First-principles data

Formula, Space group, Case, measured, Method, Remark, Result
BN, P-6m2, "sheet, 2 layers", "BN (cubic, F-43m): electron affinity -0.3 eV", LDA, doubtful, electron affinity 1.82 eV
In2GaP3, Imm2, "(010) surface, 12.1 Å film", -, PBEsol, -, E_vac − E_VBM 5.08 eV
Pb2SSe(1 1 0), "P4/mmm, #123", film thickness 6.0 Å, -, HSE06@PBE, -, E_vac − E_VBM 4.63 eV
iridium nickel silicide IrNiSi2, "Pmn21, #31", "(1 0 0) surface plane, film thickness 7.0 Å", -, PBE, -, surface energy per unit area 1.98 J/m^2
PbGe4C5, "R3m, #160", -, -, PET-OMat-S (machine-learned potential), -, modulus of rigidity (Hill average) 115.2 GPa; Young's modulus (Voigt–Reuss–Hill average) 270.8 GPa; elastic constant C11 303.9 GPa; elastic constant C12 59.47 GPa; elastic constant C13 44.15 GPa; elastic constant C33 349.0 GPa
CuPt-ordered InAlP2, "R3m, #160", -, "Al0.5In0.5P (alloy, F-43m): smallest direct gap 2.61 eV (film, 6e+17 carriers per cm³, p-type cladding layer in laser structure, photoreflectance)", HSE06, -, calculated VBM–CBM gap 2.12 eV
Ti2CO, R-3m, "(10-10) surface, 3.5 Å film", -, PBEsol, -, surface energy per unit area 2.62 J/m^2
Pd4GeSi3, "Pm, #6", -, -, PBEsol, -, "density ρ 8.139 g/cm³; average nearest-neighbor distance 2.439 Å; cell length a 5.587 Å; unit-cell parameter b 3.475 Å; unit cell dimension c 6.122 Å; ∠(a, c) of the conventional cell 90.01 °"
TaWSe2Te2, "P3m1, #156", "neutral native tantalum interstitial, 24-atom cell, chemical potentials of the pure elements", -, rev-vdW-DF2, -, E_form 2.94 eV
Ru-Ir compound Ru7Ir3, "P3m1, #156", -, -, PBEsol, -, cell length a 2.701 Å; unit cell dimension c 21.44 Å
tin germanide Sn4Ge3, "C2/m, #12", "(0 0 1) surface plane, film thickness 12.1 Å", -, LDA (VWN), doubtful: it includes the strain energy of another functional's geometry, surface energy per unit area 0.45 J/m^2
Nb2OSi, "C2, #5", -, -, PBE, -, density of states within about 0.4 eV of the Fermi energy 0.437 states/eV per atom
beta1-Ni3Si(1 1 1), -, film thickness 4.0 Å, -, PBEsol, -, density of states within about 0.2 eV of the Fermi energy 1.171 states/eV per atom
BaNiS2, P4/nmm, "(100) surface, 8.7 Å film", -, r2SCAN, -, density of states within about 0.2 eV of the Fermi energy 0.656 states/eV per atom
tantalum tungsten selenide TaWSe4, -, "antimony-on-tantalum substitution in a sheet, dopant: Sb, 25%", -, r2SCAN+rVV10, "doubtful: the average over energy may be far from the value at the Fermi level itself, and can even change the other way", density of states within about 0.4 eV of the Fermi energy 0.246 states/eV per atom
hafnium titanium silicide HfTiSi2, "Pmn21, #31", -, -, PBEsol, -, density of states within about 0.4 eV of the Fermi energy 0.347 states/eV per atom
SrTaNO2, "C2/m, #12", -, -, PBEsol, -, cell length a 11.38 Å; unit-cell parameter b 8.000 Å; unit cell dimension c 5.731 Å
In2PAs, "P213, #198", -, -, PBE, -, compression modulus 51 GPa
GeSc2Se2Te2, Imm2, -, -, HSE06, -, calculated minimum direct band gap 0.873 eV
W2Mo2SeTe7, "Pm, #6", "neutral tellurium vacancy (site 6 of 7), supercell size: 24 atoms", -, rev-vdW-DF2, -, density of states within about 0.4 eV of the Fermi energy 0.350 states/eV per atom
Al2PAs(11-20), "P3m1, #156", film thickness 7.8 Å, -, HSE06@PBE, -, calculated VBM–CBM gap 2.49 eV
Si4C, "I-4m2, #119", -, -, PBEsol, -, density of states within about 0.2 eV of the Fermi energy 0.108 states/eV per atom
SnGe2SeTe2, "P3m1, #156", "sulfur-on-tellurium substitution (3-fold site), site fraction 1/8", -, PBE, -, cell length a 4.195 Å; unit cell dimension c 10.91 Å; average distance from the impurity site to the 3 nearest atoms 2.528 Å; volume change per atom -1.890 %
lutetium ruthenium sulfide LuRuS2, "R-3m, #166", -, -, PBE, -, cell length a 3.847 Å; unit cell dimension c 15.68 Å; density ρ 8.433 g/cm³; average nearest-neighbor distance 2.533 Å; shortest interatomic distance d_min 2.484 Å